First-principles data

Crystal & Space group & System & Functional & Remark & Surface energy [J/m2] \\
\hline
MgMn4Te5(001) surface & I4/mmm, no. 139 & - & r2SCAN+rVV10 & - & 0.15 \\
NbVAs2(001) surface & P2_1/m, no. 11 & - & DFT-r2SCAN & - & 1.44 \\
Rh2MnSi(110) surface & Fm-3m, no. 225 & - & r2SCAN+rVV10 & - & 2.01 \\
TaNiB(11-21) surface & P-62m, no. 189 & spin-paired calculation & DFT-r2SCAN & - & 2.98 \\
V2Fe4BeSi(113) surface & P4/mmm, no. 123 & spin-paired calculation & DFT-PBEsol & - & 3.55 \\
In3SnGeSbAs2 & R3m & (01-12) surface & DFT-r2SCAN & - & 0.68 \\
Ca2ZrS4(101) surface & Pbam, no. 55 & - & r2SCAN+rVV10 & - & 0.77 \\
epsilon-Fe2N & P-31m & (0001) surface & DFT-r2SCAN & - & 1.55 \\
Hf8N7 & P-3m1 & (11-20) surface & DFT-r2SCAN & - & 2.52 \\
manganese orthosilicate(101) surface & I-42d, no. 122 & - & DFT-r2SCAN & - & 1.11 \\
Ni2Mo3O8(11-24) surface & P6_3mc, no. 186 & - & DFT-r2SCAN & may be polar & 1.51 \\
Mn4Ta2O9(10-12) surface & P-3c1, no. 165 & - & r2SCAN+U & - & 0.94 \\